Computed values

At the DFT-PBEsol level, Fe2PtNi9 (space group P4/mmm) shows a density of states within about 0.4 eV of the Fermi energy of 1.079 states/eV per atom, a spin polarization near E<sub>F</sub> of -55.06 % and a highest spin moment of any atom of 2.845 μB.
At the DFT-PBEsol level, a 2D sheet of ordered NbS<sub>0.5</sub>TeSe<sub>0.5</sub> shows a workfunction of 5.09 eV.
According to RPBE, Sb substituting for Te (site 3 of 6) in Hg2ZnTe3 (space group P1) (1 in 12) has a substitution energy of 1.21 eV.
According to LAK, monoclinic W<sub>2</sub>MoSiGe<sub>5</sub> (space group C2) (remark: doubtful: it includes the strain energy of another functional's geometry) has a ΔE<sub>mix</sub> vs. C222 W<sub>2</sub>MoSi<sub>6</sub> and C222 W<sub>2</sub>MoGe<sub>6</sub> of 18.97 meV/atom.
According to PW91, the (311) surface of cubic SrF2 (space group Fm-3m) (10.6 Å film) has an electron affinity (EA) of 1.69 eV.
According to DFT-PBEsol, the (0001) surface of Mo3TlSe3 (space group P63/m) (11.2 Å film) has a workfunction of 4.56 eV.
At the DFT-PBEsol level, Zn8SeS3Te4 (space group I-4m2) shows a volume of 23.8 Å³ per atom.
According to DFT-r2SCAN, orthorhombic Re<sub>2</sub>AlB<sub>2</sub> (space group Cmmm) has a density of states within about 0.4 eV of the Fermi energy of 0.281 states/eV per atom.